Ag2Cu2O2(SeO3) (space group P-1) by r²SCAN+rVV10 → atomic volume 13.2 Å³ per atom
YTi2O5 (space group Pmn21, #31) by r²SCAN+U → atomic volume 12.8 Å³ per atom
Pd2HfO5 (space group P2/m) by DFT-r2SCAN → atomic volume 11.8 Å³ per atom
MnFeSi5 (space group Cmcm, #63) by DFT-r2SCAN → atomic volume 13.1 Å³ per atom